low-density amorphous InGaZnO4 (5.53 g/cm³), O atom (bonded to 2 Ga and 1 Zn; 3.72 Å from the defect) at an O vacancy (charge +2; the missing O was bonded to 1 In, 1 Ga and 1 Zn; nearest metals Ga at 2.0 Å, Zn at 2.1 Å, In at 2.3 Å, Ga at 2.6 Å and Ga at 3.3 Å); LAK on r2SCAN geometries (remark: such values missed their lab check; a learned potential made the glass; includes a lasting rearrangement of the glass); C_Q(¹⁷O) 4.83 MHz
amorphous SiO2 with 4.1 OH per 100 Å² of surface, reaction [C4H10O2Si]H* + MoO2Cl2 → [C4H10O2Si]MoO2Cl* + HCl at a full inhibitor layer of butyltrihydroxysilane (bound by Si(nBu)(OH)3 + H* → SiC4H11O2* + H2O; 2.8 per nm²), less one molecule per cell,, 1.45 nm² slab cell, gas phase at 10 Pa; transition-state theory on r2SCAN+rVV10 (remark: not checked against measurements; an unconfirmed saddle; one patch of a glass that a learned potential made; the separated products may be too high; the slab has a lower form; with estimated vibrations); log10 of the net rate per site in s⁻¹ at 250 °C, for this reaction in the absence of competing ones 2.3; log10 of the net rate per site in s⁻¹ at 400 °C, for this reaction in the absence of competing ones 1.5; log10 of the net rate per site in s⁻¹ at 550 °C, for this reaction in the absence of competing ones 1.1
hcp ruthenium, interstitial N atom (N_i), ground-state configuration along the migration path; r2SCAN (remark: a rival form or path lies close; the same calculation in PBEsol missed its lab check); relaxation volume 8.1 Å3
bare Mo(110), reaction MoCl5 → MoCl4* + Cl* at a full inhibitor layer of methanethiol (bound by MeSH → CH3S* + ½ H2; 7.8 per nm²), 1.54 nm² cell, gas at 10 Pa; transition-state theory on r2SCAN+rVV10 (remark: not checked against measurements; a product has no bond to the surface, and might desorb; an unconfirmed saddle; each molecule is taken to wait as the bound ion; the adsorbed precursor is ionized, so this holds only at about one per cell; the product can fall back, so it assumes a further step that takes 1 s; with estimated vibrations); log10 of the net rate per site in s⁻¹ at 250 °C, for this reaction in the absence of competing ones -10.5; log10 of the net rate per site in s⁻¹ at 400 °C, for this reaction in the absence of competing ones -8.5; log10 of the net rate per site in s⁻¹ at 550 °C, for this reaction in the absence of competing ones -7.1
interstitial Cu at the Σ13 (510)[001] symmetric tilt grain boundary in diamond-cubic Si, q = +1, 1 solute atom per 1.51 nm²; DD-PBE0 (remark: not checked against measurements; no finite-size charge correction); ΔE_seg for the lowest-energy segregation site, bulk Si interstitial reference (negative = attractive) -0.43 eV